DFT results

crystal; symmetry; theory; result
tetragonal Ba3ScPt4; P4/mmm; PBEsol+SOC; average DOS within approximately ±0.2 eV of the Fermi level 0.320 states/eV per atom
cubic VRe2; Fd-3m; HSE06; "average DOS within approximately ±0.2 eV of the Fermi level 0.432 states/eV per atom; spin polarisation in the vicinity of the Fermi level -17.79 %; maximum spin magnetic moment on a single atom 1.974 Bohr magnetons"